When Ni2SrP2 in I4/mmm is calculated with mBEEF, the electronic DOS in a window of about ±0.2 eV centered on the Fermi energy is 0.581 states/eV per atom.